Computed values

formula & symmetry & case & theory & remark & result \\
\hline
Ta$_2$MoZn & P4/mmm, #123 & - & HSE & - & electronic density of states near the Fermi level (within about 0.4 eV) 0.325 states/eV per atom \\
Rb$_2$MgHF$_3$ & Immm, #71 & (1 0 0) facet, 6.1 Å film & r²SCAN+rVV10 & - & ionisation energy 4.79 eV \\
Y$_2$GeCl$_2$ & R-3m, #166 & two-dimensional structure, 3 layers & rVV10 & - & EA 4.32 eV \\
Li$_3$AlGa$_2$O$_6$ & C2/m, #12 & - & GGA-PBEsol & - & one-third of the trace of the high-frequency dielectric tensor 3.527; mean long-wavelength refractive index 1.878 \\
YRh$_2$B$_2$C & I4/mmm, #139 & - & HSE & - & electronic density of states near the Fermi level (within about 0.2 eV) 0.215 states/eV per atom \\
RuCu$_3$Al$_8$ & Pm-3m, #221 & point defect Fe$_{Al}$, 1 in 32 & GGA-PBEsol & - & electronic density of states near the Fermi level (within about 0.4 eV) 0.413 states/eV per atom; spin polarization near the Fermi level -5.99 %; total magnetic moment per cell 2.374 μ_B; maximum spin magnetic moment on a single atom 2.471 μ_B \\
BaAu$_2$GaAl & P4/nmm, #129 & (1 0 0) facet, 9.2 Å film & optB86b-vdW & - & work function Φ 3.65 eV \\
Ca$_3$Mn$_2$CoRu$_3$P$_6$ & F222, #22 & - & SOGGA11 & doubtful: it includes the strain energy of another functional's geometry & excess enthalpy over a mechanical mixture of I-4m2 CaMnRuP$_2$ and I-4m2 CaCoRuP$_2$ -15.21 meV/atom \\
CaZnSbH & R-3m, #166 & (11-20) facet, 10.8 Å film & optB88-vdW & - & ionisation energy 4.15 eV \\
GeO$_2$ & Pna2$_1$, #33 & (0 1 0) facet, 10.8 Å film & GGA-PBEsol & - & ionisation energy 7.93 eV \\
ordered CaPd$_2$P$_{0.5}$As$_{1.5}$ & P-4m2, #115 & point defect B$_{i}$ (q = 0), 40-atom cell & r²SCAN & - & electronic density of states near the Fermi level (within about 0.4 eV) 0.360 states/eV per atom \\
K$_4$TlInCl$_6$ & C2/m, #12 & - & MS0 & doubtful & electron effective mass 0.58 m0 \\
PtAuAgZn & P4mm, #99 & - & v2-sregTM & - & electronic density of states near the Fermi level (within about 0.4 eV) 0.282 states/eV per atom \\
ordered HfSSe$_{0.6}$Te$_{0.4}$ & Cm, #8 & point defect Se$_{Te}$ (q = 0) (site 1 of 2), 30-atom cell & r²SCANh & - & calculated widest band gap in the vicinity of the Fermi level 0.926 eV; calculated E$_{gap}$ (HOMO-LUMO) 0.926 eV \\
TiV$_8$Mo$_3$ & P3m1, #156 & - & HSE & - & electronic density of states near the Fermi level (within about 0.4 eV) 0.447 states/eV per atom \\
Mg$_4$Y$_5$Ag & P4/mmm, #123 & point defect Hf$_{Y}$ (site 3 of 3), 1 in 20 & optB88-vdW & doubtful: it includes the strain energy of another functional's geometry & ΔE$_{sub}$ 1.10 eV \\